When Al3NPAs (Imm2) (-1% biaxial strain in the (001) plane) is calculated with vdW-DF3-opt2, the mean atomic volume is 17.2 Å3/atom.